DFT results

LC-ωPBE-D3(BJ)/SMD//B3LYP-D4 gives Si-N bond breaking by HF(aq) in SiCN modeled as a Si(NH2)3-N(CH3)SiH3 cluster (associative alternative to the lowest reaction path identified, at 1 M etchant with 3 more explicit waters) (remark: this method missed its lab check; ωB97M-V's Si-N barriers are far below those from measured etch rates) a maximum Gibbs energy rise from the reactants or any minimum to a later transition state at 25 °C of 56.5 kJ/mol.
PBEsol (partly with r2SCAN force constants) + T-matrix and Boltzmann transport gives a Ti dopant on an In site (TiIn) in zinc blende InP (+1 charge state, 1 × 10²⁰ defects per cm³, at 300 K within the relaxation time approximation, excluding scattering by free carriers) (remark: the same calculation in r2SCAN missed its lab check on dopants that give free carriers; the defect's scattering is probably a little low) an upper cutoff frequency for 50% of the cumulative phonon thermal conductivity of 1.1 THz and a phonon MFP at 50% thermal conductivity accumulation of 390 nm.